Computed values

crystal & symmetry & case & functional & remark & result \\
\hline
gas-phase reaction Cu(hfac)2(AsH3) → Cu(hfac)2 + AsH3 & - & hfac: hexafluoroacetylacetonato & ωB97M(2)//PBE0-D3(BJ) & this method missed its lab check & bond strength as the dissociation enthalpy at T = 298 K 22.7 kJ mol⁻¹ \\
[Ni(C7H5O2)(H2O)5]+ in aqueous media & - & octahedral, triplet, ligand bound by 1 carboxyl O; ligand, in any protonation state: benzoate & B3LYP-D4/C-PCM with no outer waters & - & d(Ni–O_carboxyl) 2.029 Å; shortest Ni–O_w bond distance 2.077 Å; max. nickel–water bond length r(Ni–O_w) 2.107 Å \\
Si2N2O & Cmc21 & complex formed by a silicon-site vacancy and a fluorine substitutional on oxygen, charge -2, spin 1/2, about C1 symmetry, nucleus: N with 2 Si at 1.62 Å, 3.11 Å from the atom with the most spin & hybrid DFT (HSE06) & - & smallest-magnitude principal value of the ¹⁴N hyperfine tensor 6.60 MHz; intermediate-magnitude principal value of the ¹⁴N hyperfine tensor 6.65 MHz; largest-magnitude principal component of the nitrogen-14 hyperfine interaction 11.4 MHz; core contribution to A_iso(¹⁴N) -1.35 MHz \\
solid In(hfac)3 & - & molecular crystal, space group P21/c, Z = 4 in the primitive cell, hypothetical structure based on the Cr analogue & PBE0-D4//rev-vdW-DF2 & the same calculation in rev-vdW-DF2 missed its lab check on differences between like compounds & sublimation energy excluding zero-point and thermal contributions 106.7 kJ mol⁻¹; ΔH_subl at 298 K (est., static energy less 2RT) 101.7 kJ mol⁻¹; static sublimation energy (D4 dispersion term only) 127.6 kJ mol⁻¹ \\
gaseous Ni(CO)3(NMe3) & - & name: tricarbonyl(trimethylamine)nickel & PBE0-D3(BJ)//ωB97X-D3(BJ) & not checked against measurements & AEA to a weakly bound anionic complex of fragments 0.68 eV; anion VDE (anion is a weakly bound complex of fragments) 1.41 eV \\
amorphous SiO2 with 4.1 OH per nm² & - & bis(cyclopentadienyl)dihydridomolybdenum adsorbed, 1.45 nm² cell & transition-state theory on r2SCAN+rVV10 & not checked against measurements; one patch of a glass that a learned potential made; the slab has a lower form & Arrhenius E_des for intact molecular desorption at 250 °C 1.12 eV; log10(A_des / s⁻¹) for molecular desorption at 250 °C 17.3; log10 of the molecular desorption rate constant in s⁻¹ at 150 °C 3.9; log10 of the molecular desorption rate constant in s⁻¹ at 250 °C 6.5; log10 of the molecular desorption rate constant in s⁻¹ at 350 °C 8.2; log10 of the molecular desorption rate constant in s⁻¹ at 450 °C 9.4 \\
gaseous BF3(PMe3) & - & - & PBE0-D3(BJ) & - & B-F internuclear separation (center-ligand) 1.376 Å; B-P internuclear separation (center-ligand) 2.059 Å; IAO partial charge of the central B atom 0.71 e; Bader partial charge on the B centre 2.31 e \\
Al-for-Hf substitution at the (110)-plane 180° ferroelectric domain wall in o-phase (Pca2_1) HfO2 & - & with the tetragonal pattern reversed and the polar layers in register, charge -1, defect at (0, 0, 0) of the non-polar parent's cell, one defect per 73 Å² of wall, wall moving with oxygen crossing the cation plane & r2SCAN+rVV10 & not checked against measurements; depends on the cell's width & ΔE‡ for motion of the undefected domain wall, same area of wall 0.264 eV \\